Calculated properties

Lu4Pd3PtSi4 [C2] | r2SCAN | energy of formation: -1.00 eV per atom